Relaxed structures from a DFT study of these cases:
- a regular As-As bond with added H and OH near the interface of Al2O3 on As-terminated In0.5Ga0.5As(001)
- a regular As-As bond near the interface of Al2O3 on As-terminated In0.5Ga0.5As(001)

They can include metastable forms and reference structures, such as a clean host or a free molecule. Learned potentials proposed many of the starting structures, and made any amorphous part.

A periodic cell (Al58As56Ga24H6In24O82), relaxed in r2SCAN:
250
Lattice="11.849 0 0 0 11.7451 0 -0.5169 -0.4714 31.2563" pbc="T T T"
As 0.943 0.716 0.237
As 7.952 2.073 0.248
As 4.13 4.688 0.193
As 8.132 7.722 0.271
As 10.649 4.795 0.4
H 5.238 5.709 0.4
As 0.668 6.467 0.496
As 3.488 9.326 0.622
As 9.623 9.681 0.643
In 11.814 2.729 1.575
In 5.81 8.697 1.553
Ga 2.668 11.434 1.604
Ga 8.538 -0.017 1.742
In 5.733 2.912 1.677
Ga 2.631 5.681 1.903
Ga 9.02 5.901 1.863
In 11.71 8.576 1.886
As 4.134 1.262 3.009
As 10.104 1.347 3.116
As 7.405 4.378 3.113
As 4.209 7.154 3.176
As 7.284 10.135 3.211
As 1.442 4.076 3.304
As 1.421 10.091 3.304
As 10.164 7.241 3.513
Ga 8.713 2.789 4.578
In 5.689 11.624 4.64
Ga 2.881 2.676 4.671
In 5.741 5.679 4.69
Ga 2.84 8.596 4.672
In 11.615 11.575 4.667
In 11.75 5.605 4.783
Ga 8.686 8.703 4.766
As 1.467 1.234 6.122
As 7.364 1.307 6.083
As 4.17 10.097 6.14
As 4.214 4.143 6.16
As 10.063 4.173 6.158
As 1.502 7.131 6.17
As 7.339 7.163 6.159
As 10.085 10.119 6.203
In -0.125 2.718 7.587
Ga 2.846 5.638 7.596
Ga 8.723 5.686 7.608
In 5.77 8.636 7.625
In 11.719 8.6 7.622
Ga 2.808 11.526 7.623
Ga 8.717 11.594 7.595
In 5.809 2.712 7.65
As 4.195 1.233 9.104
As 10.126 1.253 9.053
As 1.466 4.197 9.059
As 7.389 4.212 9.104
As 4.214 7.091 9.054
As 10.108 7.129 9.089
As 1.476 10.054 9.108
As 7.385 10.105 9.069
Ga 2.827 2.734 10.528
Ga 8.79 2.725 10.507
In -0.149 5.629 10.55
Ga 2.871 8.54 10.517
Ga 8.746 8.634 10.536
In -0.134 11.543 10.549
In 5.761 5.644 10.589
In 5.806 11.52 10.59
As 1.453 1.305 11.999
As 7.444 1.284 11.995
As 10.15 4.105 12.026
As 1.514 7.065 11.97
As 7.375 7.144 11.997
As 4.252 9.964 12.005
As 10.125 10.085 12.021
As 4.189 4.136 12.072
Ga 2.867 11.515 13.311
Ga 8.729 5.607 13.365
In -0.049 8.589 13.373
Ga 8.811 -0.122 13.499
In 5.846 2.671 13.523
Ga 2.793 5.596 13.524
In -0.104 2.706 13.614
In 5.846 8.558 13.601
As 10.232 6.977 14.701
As 4.246 1.082 14.845
As 1.418 10.221 14.773
As 7.554 10.12 14.948
As 7.365 4.269 14.96
As 4.103 7.069 15.003
As 10.168 1.266 15.158
As 1.486 4.135 15.154
Ga 9.159 8.588 16.156
Ga 2.734 8.801 16.244
Ga 2.883 2.42 16.415
Ga 8.691 2.834 16.45
In 5.647 5.549 16.546
In -0.265 5.641 16.49
In 5.683 11.301 16.461
In -0.052 11.455 16.628
H 6.439 8.448 16.667
As 7.319 7.46 17.376
As 0.778 7.856 17.5
H 8.409 0.295 17.811
As 2.092 0.593 17.85
As 7.28 1.307 17.786
As 4.549 3.472 17.84
As 4.577 9.209 17.825
As 10.736 9.381 17.909
As 9.909 4.506 18.235
H 1.209 7.644 18.936
H 3.438 10.784 19.261
Al 2.931 4.041 19.433
O 4.051 10.039 19.452
O 1.327 4.742 19.735
O 9.56 -0.25 19.756
O 6.797 5.952 19.83
Al 6.86 7.896 19.807
Al -0.237 3.797 19.861
O -0.069 2.009 19.971
Al 8.56 5.757 19.976
O 6.831 9.673 20.023
Al 1.527 1.155 20.124
Al 7.393 1.767 20.221
O 4.464 0.531 20.419
O 8.712 7.528 20.406
Al 10.338 1.07 20.493
O 9.072 2.353 20.528
O 3.753 5.246 20.545
Al 8.223 10.696 20.486
Al 5.437 10.849 20.565
Al 4.459 2.153 20.747
O 2.665 2.614 20.672
O 6.094 2.904 20.719
O 7.031 0.183 20.938
Al 5.405 5.837 20.894
Al 2.058 5.92 21.039
O 5.384 7.606 21.033
O 1.109 -0.048 21.3
O 2.564 7.593 21.405
O 11.084 3.933 21.582
O 8.677 5 21.597
O 0.315 6.463 21.6
Al 9.78 8.299 21.656
O 11.476 8.969 21.844
O 9.019 9.906 21.872
Al 9.287 3.367 22.011
Al 4.081 8.411 21.981
O 4.702 10.106 22.061
O 10.457 0.775 22.273
O 6.187 5.222 22.418
Al 1.016 7.924 22.393
Al 0.599 10.471 22.376
O 4.374 2.793 22.49
Al 6.149 3.415 22.477
O 1.923 4.84 22.498
Al 0.123 5.055 22.627
O 7.755 2.61 22.661
Al 2.659 3.278 22.738
Al 7.883 5.96 22.919
O 9.251 7.209 22.992
O 1.88 9.464 23.033
Al 9.676 10.887 23.199
Al 11.372 1.882 23.334
O 1.193 2.484 23.301
Al 4.772 11.057 23.583
O 10.066 3.045 23.67
O 4.059 7.778 23.693
O 5.851 0.828 23.753
O 11.352 10.775 23.819
O 8.438 0.074 24.018
Al 7.44 1.531 24.021
O 3.499 0.586 24.12
O 1.183 7.362 24.089
O 7.052 7.114 24.234
O 6.073 3.229 24.322
O 11.398 5.225 24.32
Al 4.599 2.014 24.437
O 8.278 4.911 24.383
O 6.105 10.088 24.387
O 9.021 9.485 24.524
O 3.176 3.352 24.617
Al 8.774 7.764 24.63
Al 2.547 8.63 24.553
Al 5.347 7.241 24.765
O 3.732 10.028 24.849
Al 9.918 4.337 24.898
O -0.066 1.436 25.009
Al 7.69 10.499 24.976
Al 6.644 4.698 25.115
Al 1.488 2.433 25.207
O 5.074 5.54 25.273
Al 0.776 6.14 25.317
Al -0.175 -0.251 25.396
Al 2.986 -0.243 25.667
O 7.862 1.71 25.814
Al 3.565 4.664 25.807
O 2.435 5.944 25.933
O 1.32 10.783 25.928
O 9.536 7.019 25.971
Al 5.285 9.9 25.992
O 0.94 3.721 26.24
O 2.421 1.349 26.289
O 4.908 2.029 26.265
O 5.291 8.139 26.302
O 2.21 8.481 26.315
O 9.826 3.497 26.447
O 10.283 0.075 26.488
Al 9.496 1.706 26.599
O 7.088 10.284 26.611
Al 6.524 2.382 26.77
O 6.795 4.145 26.756
O 0.268 6.752 26.91
O 4.386 11.166 26.879
Al 10.558 7.592 27.254
O 11.122 9.289 27.27
Al 1.115 9.596 27.338
O 3.475 3.897 27.449
Al 3.473 2.075 27.537
Al 2.122 7.024 27.467
Al 1.082 3.689 27.975
Al 5.187 7.656 28.033
Al 10.604 10.862 27.997
O 3.813 6.564 28.24
Al 9.67 3.742 28.304
Al 7.671 10.048 28.272
O 9.354 1.966 28.37
O 6.873 2.066 28.436
Al 6.737 4.892 28.35
O 6.572 6.627 28.422
O 8.398 8.498 28.388
O 0.447 11.169 28.374
O 1.828 2.166 28.628
Al 4.731 11.259 28.643
O 11.331 4.138 28.678
O 1.663 5.33 28.699
O 1.754 8.484 28.657
O 9.029 11.146 28.733
O 8.445 4.949 28.767
O 10.328 6.791 28.847
O 4.691 9.196 28.768
O 4.43 1.378 28.903
Al 3.594 4.93 28.97
O 6.525 11.211 29.015
Al 8.428 6.889 29.104
Al 7.976 0.84 29.205
O 5.402 4.141 29.21
O 2.962 11.068 29.194
Al -0.097 5.763 29.341
Al 1.538 0.488 29.353
Al 3.05 9.302 29.577
Al 5.64 2.399 29.708
H 9.534 9.401 30.469

A periodic cell (Al58As56Ga24H6In24O82), relaxed in r2SCAN:
250
Lattice="11.849 0 0 0 11.7451 0 -0.5169 -0.4714 31.2563" pbc="T T T"
As 0.893 0.724 0.198
As 7.972 2.101 0.247
As 4.144 4.735 0.205
As 8.097 7.736 0.254
As 10.632 4.847 0.4
H 5.251 5.758 0.41
As 0.66 6.507 0.494
As 3.443 9.343 0.613
As 9.576 9.699 0.635
In 11.79 2.758 1.53
In 5.771 8.726 1.529
In 5.71 2.947 1.649
Ga 2.624 11.466 1.565
Ga 8.508 0.018 1.721
Ga 2.61 5.731 1.887
Ga 8.984 5.945 1.85
In 11.671 8.616 1.861
As 4.078 1.317 2.959
As 10.066 1.401 3.08
As 7.362 4.426 3.081
As 4.163 7.209 3.162
As 7.224 10.192 3.175
As 1.399 4.123 3.263
As 1.369 10.145 3.266
As 10.114 7.3 3.491
Ga 8.663 2.847 4.53
In 5.619 -0.06 4.589
Ga 2.828 2.733 4.627
Ga 2.775 8.66 4.631
In 11.562 11.631 4.624
In 5.692 5.727 4.651
In 11.696 5.65 4.732
Ga 8.623 8.771 4.72
As 7.283 1.387 6.021
As 1.392 1.312 6.07
As 4.137 4.221 6.112
As 9.986 4.249 6.108
As 1.417 7.211 6.111
As 7.257 7.247 6.106
As 4.075 10.19 6.088
As 10.003 10.203 6.151
Ga 8.624 -0.062 7.527
In 11.64 2.791 7.524
Ga 2.761 5.731 7.524
Ga 8.638 5.774 7.542
In 5.669 8.728 7.549
In 5.732 2.796 7.589
In 11.625 8.678 7.555
Ga 2.713 11.619 7.577
As 4.092 1.351 9.038
As 10.014 1.355 8.983
As 1.363 4.306 8.969
As 7.288 4.321 9.036
As 4.094 7.212 8.978
As 9.992 7.234 9.021
As 1.35 10.158 9.043
As 7.261 10.214 8.985
Ga 8.686 2.836 10.432
Ga 2.729 2.879 10.44
Ga 2.732 8.65 10.441
Ga 8.596 8.738 10.444
In 5.697 -0.104 10.51
In 11.573 -0.113 10.484
In 11.583 5.72 10.452
In 5.66 5.787 10.491
As 7.315 1.423 11.915
As 1.316 1.454 11.858
As 1.347 7.182 11.885
As 7.25 7.263 11.939
As 4.12 10.09 11.896
As 9.926 10.198 11.931
As 10.02 4.239 11.95
As 4.068 4.327 11.973
Ga 2.721 -0.078 13.143
Ga 8.599 5.721 13.317
In 11.522 8.619 13.256
Ga 8.634 -0.005 13.43
In 5.77 2.914 13.398
Ga 2.652 5.762 13.437
In -0.22 2.834 13.495
In 5.694 8.7 13.501
As 1.172 10.338 14.464
As 4.13 1.303 14.59
As 9.99 7.107 14.74
As 3.94 7.279 14.907
As 7.32 10.27 14.894
As 10.024 1.414 15.026
As 1.339 4.29 15.034
As 7.258 4.433 14.952
Ga 2.556 9.056 15.95
Ga 8.849 8.765 16.149
Ga 2.853 2.637 16.18
In 5.55 -0.085 16.296
Ga 8.621 2.954 16.43
In 5.457 5.773 16.448
In -0.268 11.473 16.352
In 11.476 5.765 16.454
As 0.679 8.02 17.317
As 7.144 7.545 17.479
As 1.919 0.693 17.572
As 4.553 3.588 17.616
As 3.517 10.582 17.578
H 8.383 0.331 17.673
H 8.141 6.411 17.653
As 7.282 1.375 17.755
As 10.597 9.496 17.797
As 10.027 4.433 18.235
H 1.156 7.86 18.747
Al 3.087 3.92 19.416
H 3.612 9.468 19.507
O 9.601 -0.287 19.742
O 1.465 4.609 19.745
O 6.892 5.794 19.831
O 0.04 1.895 19.88
Al -0.102 3.689 19.856
Al 1.628 0.991 20.005
Al 8.652 5.649 19.96
Al 6.961 7.787 19.955
O 4.332 9.192 20.094
O 6.966 9.561 20.072
Al 7.45 1.665 20.223
O 4.493 0.246 20.3
O 2.821 2.382 20.409
O 8.812 7.416 20.408
Al 10.422 1.009 20.472
O 9.134 2.286 20.508
Al 8.301 10.632 20.506
O 3.878 5.097 20.572
Al 5.484 10.594 20.617
O 6.059 2.694 20.74
Al 4.483 1.825 20.843
O 7.101 0.1 20.948
Al 5.529 5.684 20.938
Al 2.172 5.777 21.049
O 1.173 -0.192 21.181
O 5.66 7.412 21.249
O 2.656 7.436 21.401
O 11.2 3.78 21.582
O 8.796 4.913 21.598
O 0.399 6.338 21.58
Al 9.864 8.198 21.661
Al 4.201 8.396 21.801
O -0.286 8.854 21.809
O 9.128 9.82 21.868
Al 9.359 3.267 22.009
O 4.927 10.045 22.233
O 10.558 0.73 22.252
Al 1.125 7.819 22.347
Al 0.673 10.371 22.322
O 6.289 5.031 22.438
O 4.358 2.609 22.52
Al 6.178 3.245 22.489
O 1.995 4.715 22.517
Al 0.189 4.958 22.622
O 7.819 2.508 22.655
Al 7.954 5.849 22.909
Al 2.747 3.229 22.96
O 9.301 7.127 22.997
O 1.964 9.39 22.983
Al 9.745 10.771 23.219
Al 11.439 1.817 23.346
O 1.289 2.359 23.38
O 4.121 7.734 23.647
O 10.131 2.977 23.676
Al 4.897 10.98 23.686
O 5.95 0.768 23.795
O 11.433 10.693 23.789
Al 7.549 1.44 24.032
O 8.551 -0.008 24.056
O 1.253 7.296 24.053
O 3.6 0.504 24.195
O 7.101 6.99 24.245
O 6.11 3.158 24.336
O -0.379 5.149 24.319
O 8.346 4.819 24.379
Al 4.687 1.919 24.512
Al 2.652 8.56 24.5
O 9.093 9.394 24.542
O 6.222 10.043 24.503
Al 8.808 7.672 24.63
O 3.26 3.281 24.708
Al 5.383 7.198 24.733
Al 9.981 4.273 24.904
O 3.818 9.948 24.905
O -0.062 1.35 25.041
Al 6.685 4.665 25.082
Al 7.808 10.439 25.071
Al 1.506 2.307 25.295
O 5.105 5.492 25.267
Al 0.818 6.126 25.295
Al -0.136 -0.355 25.389
Al 3.06 -0.336 25.714
O 7.95 1.655 25.817
Al 3.633 4.62 25.858
O 2.449 5.849 25.942
O 1.372 10.713 25.922
O 9.572 6.937 25.977
Al 5.375 9.827 26.065
O 2.484 1.252 26.348
O 4.982 1.958 26.32
O 0.964 3.595 26.302
O 5.366 8.061 26.31
O 2.251 8.395 26.274
O 10.321 -0.026 26.495
O 9.893 3.439 26.456
Al 9.591 1.639 26.597
O 6.841 4.108 26.735
O 7.189 10.229 26.698
Al 6.609 2.341 26.76
O 0.303 6.7 26.898
O 4.468 11.102 26.927
Al 10.591 7.528 27.255
O 11.168 9.222 27.266
Al 1.162 9.509 27.305
O 3.531 3.836 27.484
Al 2.165 6.956 27.452
Al 3.537 2.015 27.578
Al 1.127 3.623 28.024
Al 5.24 7.588 28.035
Al 10.662 10.791 28.016
O 3.863 6.497 28.223
Al 9.726 3.686 28.301
Al 6.787 4.837 28.338
O 9.433 1.904 28.372
O 6.953 2.018 28.426
O 6.63 6.571 28.429
O 8.475 8.441 28.423
Al 7.743 9.992 28.355
O 0.51 11.095 28.37
O 1.815 8.424 28.63
O 1.896 2.111 28.67
O -0.472 4.074 28.724
O 1.701 5.28 28.712
Al 4.8 11.219 28.688
O 8.492 4.885 28.764
O 10.37 6.724 28.844
O 4.745 9.125 28.785
O 9.104 11.098 28.784
O 4.501 1.329 28.942
Al 3.643 4.882 28.989
Al 8.474 6.824 29.112
O 6.59 11.16 29.084
Al 8.056 0.806 29.219
O 5.462 4.092 29.223
O 3.021 11.026 29.21
Al 1.58 0.428 29.355
Al -0.057 5.713 29.351
Al 3.092 9.255 29.563
Al 5.728 2.355 29.701
H 9.499 9.414 30.467

A periodic cell (Al58As56Ga24H6In24O82, charge -2), relaxed in r2SCAN:
250
Lattice="11.849 0 0 0 11.7451 0 -0.5169 -0.4714 31.2563" pbc="T T T"
As 3.954 4.687 0.08
As 0.972 0.601 0.28
As 8.181 7.623 0.326
As 8.789 1.708 0.448
As 10.645 4.739 0.437
H 5.239 5.41 0.428
As 0.638 6.422 0.519
As 3.57 9.36 0.619
As 9.718 9.534 0.699
In 6.329 2.567 1.205
In 11.669 2.57 1.546
In 5.881 8.659 1.537
Ga 2.817 11.496 1.617
Ga 2.63 5.658 1.834
Ga 9.055 5.817 1.932
In 11.811 8.533 1.904
Ga 8.847 11.567 1.898
As 4.367 1.353 2.855
As 7.449 4.216 3.029
As 4.237 7.121 3.132
As 1.443 4.006 3.215
As 7.346 10.087 3.24
As 1.521 10.087 3.286
As 10.257 1.251 3.39
As 10.224 7.214 3.529
Ga 3 2.689 4.518
Ga 8.767 2.771 4.608
In 5.798 5.594 4.553
Ga 2.9 8.58 4.637
In 5.709 11.635 4.559
In -0.039 5.54 4.733
Ga 8.716 8.661 4.761
In -0.058 11.492 4.81
As 1.608 1.282 6.109
As 7.358 1.3 6.071
As 4.233 4.168 6.102
As 1.509 7.137 6.122
As 7.33 7.117 6.101
As 4.189 10.132 6.104
As 10.085 4.201 6.17
As 10.095 10.09 6.221
In -0.089 2.712 7.509
Ga 2.856 5.666 7.523
In 5.77 8.638 7.528
In 5.804 2.735 7.591
Ga 8.727 5.716 7.574
In 11.72 8.575 7.594
Ga 2.858 11.567 7.613
Ga 8.715 11.608 7.554
As 10.108 1.303 9.001
As 1.452 4.244 8.991
As 4.174 7.163 8.997
As 7.337 10.134 9.008
As 4.191 1.311 9.104
As 7.358 4.261 9.062
As 10.066 7.173 9.083
As 1.441 10.104 9.059
Ga 8.764 2.785 10.442
Ga 2.803 2.833 10.475
In 11.664 5.647 10.471
In 5.731 5.734 10.503
Ga 2.81 8.603 10.456
Ga 8.67 8.689 10.477
In 5.791 11.577 10.531
In 11.653 11.574 10.492
As 1.371 1.412 11.89
As 7.39 1.38 11.943
As 1.409 7.138 11.908
As 4.183 10.055 11.928
As 10.078 4.195 11.985
As 4.126 4.301 12.014
As 7.305 7.222 11.972
As 9.989 10.169 11.966
Ga 2.776 -0.114 13.171
Ga 8.654 5.686 13.342
In 11.58 8.578 13.27
In 5.829 2.876 13.408
Ga 8.698 -0.033 13.461
In -0.172 2.79 13.524
Ga 2.703 5.737 13.469
In 5.748 8.663 13.526
As 1.215 10.304 14.493
As 4.169 1.29 14.617
As 10.031 7.089 14.769
As 3.98 7.263 14.946
As 7.366 10.249 14.922
As 7.297 4.407 14.978
As 10.06 1.398 15.077
As 1.369 4.269 15.068
Ga 2.594 9.037 15.99
Ga 2.884 2.622 16.206
Ga 8.889 8.746 16.181
In 5.585 -0.103 16.311
In -0.232 11.446 16.371
Ga 8.648 2.948 16.469
In 11.503 5.749 16.488
In 5.498 5.751 16.469
As 0.71 8.004 17.361
As 7.158 7.552 17.506
As 1.936 0.685 17.596
As 3.545 10.586 17.605
H 8.384 0.338 17.734
As 4.555 3.595 17.663
H 8.155 6.426 17.723
As 7.281 1.382 17.784
As 10.63 9.483 17.837
As 10.002 4.468 18.276
H 1.181 7.842 18.793
Al 3.052 3.957 19.428
H 3.585 9.513 19.536
O 9.574 -0.26 19.777
O 1.43 4.646 19.755
O 0.002 1.928 19.882
Al -0.135 3.722 19.881
O 6.861 5.828 19.861
Al 1.589 1.019 20.021
Al 8.62 5.686 20.011
Al 6.928 7.822 19.982
O 4.299 9.238 20.131
O 6.933 9.596 20.097
O 4.45 0.285 20.347
Al 7.407 1.697 20.25
O 2.778 2.414 20.397
O 8.773 7.457 20.445
Al 10.385 1.05 20.5
O 9.085 2.324 20.537
Al 8.266 10.669 20.538
O 3.837 5.146 20.577
Al 5.451 10.638 20.656
O 6.022 2.727 20.763
Al 4.434 1.874 20.864
O 7.058 0.132 20.97
Al 5.489 5.721 20.959
Al 2.13 5.827 21.055
O 1.111 -0.152 21.201
O 5.617 7.449 21.263
O 2.613 7.488 21.403
O 11.162 3.813 21.603
O 0.352 6.385 21.569
O 8.754 4.956 21.653
Al 9.813 8.246 21.704
Al 4.163 8.437 21.831
O -0.341 8.9 21.818
O 9.073 9.87 21.915
Al 9.303 3.296 22.048
O 10.521 0.802 22.273
Al 1.078 7.873 22.34
O 4.893 10.085 22.269
Al 0.595 10.421 22.353
O 4.303 2.687 22.518
Al 6.126 3.283 22.515
O 1.953 4.785 22.531
O 6.236 5.067 22.455
Al 0.138 5.014 22.628
O 7.767 2.546 22.701
Al 2.715 3.311 23.002
Al 7.888 5.896 22.964
O 9.256 7.181 23.039
O 1.904 9.445 22.992
Al 9.648 10.811 23.296
Al 11.399 1.888 23.356
O 1.245 2.45 23.386
O 10.078 3.032 23.705
O 4.066 7.77 23.661
Al 4.836 11.035 23.718
O 5.875 0.826 23.82
O 11.351 10.728 23.817
O 1.2 7.342 24.034
O 8.486 0.09 24.122
Al 7.448 1.53 24.127
O 3.54 0.566 24.221
O 7.04 7.085 24.212
O 11.392 5.215 24.31
O 6.069 3.179 24.358
O 8.271 4.871 24.442
Al 2.589 8.608 24.516
O 6.161 10.131 24.549
Al 4.634 1.969 24.591
O 9.002 9.482 24.576
O 3.232 3.349 24.735
Al 5.335 7.224 24.744
Al 8.72 7.755 24.651
Al 9.927 4.316 24.939
O 3.749 9.999 24.916
O -0.081 1.386 25.02
Al 7.732 10.535 25.145
Al 6.641 4.629 25.184
Al 1.439 2.37 25.301
O 5.089 5.517 25.318
Al 0.761 6.176 25.276
Al -0.2 -0.295 25.413
Al 2.993 -0.28 25.734
Al 3.573 4.689 25.904
O 2.395 5.922 25.909
O 1.309 10.778 25.942
O 7.794 1.653 25.954
O 9.449 7.028 26.014
Al 5.304 9.872 26.102
O 2.418 1.322 26.343
O 0.874 3.679 26.266
O 5.313 8.102 26.297
O 2.171 8.462 26.28
O 4.914 2.056 26.393
O 10.255 0.056 26.505
O 9.807 3.466 26.477
Al 9.462 1.681 26.669
O 6.805 4.093 26.828
O 0.217 6.785 26.831
O 7.101 10.261 26.753
O 4.408 11.18 26.925
Al 6.512 2.34 27.012
Al 10.529 7.586 27.254
O 11.09 9.287 27.263
Al 1.089 9.581 27.332
O 3.345 3.913 27.518
Al 2.069 7.017 27.453
Al 3.402 2.096 27.613
Al 1.073 3.722 27.996
Al 5.183 7.636 28.024
Al 10.574 10.845 28.029
O 3.781 6.581 28.165
O 9.309 1.974 28.411
Al 9.654 3.736 28.357
Al 6.718 4.895 28.402
O 6.571 6.63 28.435
Al 7.646 10.058 28.421
O 0.42 11.159 28.377
O 8.374 8.51 28.516
O 1.577 5.433 28.648
O 1.739 8.488 28.642
O 6.816 2.124 28.724
O 1.756 2.161 28.655
O 11.315 4.14 28.711
O 4.69 9.185 28.737
Al 4.713 11.311 28.699
O 8.432 4.951 28.804
O 10.32 6.79 28.845
O 9.016 11.153 28.765
O 4.364 1.396 28.93
Al 3.537 5.024 29.033
O 6.491 11.241 29.132
O 5.304 4.229 29.17
Al 8.419 6.879 29.155
O 2.939 11.058 29.187
Al 1.5 0.471 29.386
Al 7.986 0.849 29.372
Al -0.131 5.767 29.39
Al 3.052 9.292 29.562
Al 5.391 2.534 29.865
H 9.556 9.372 30.528
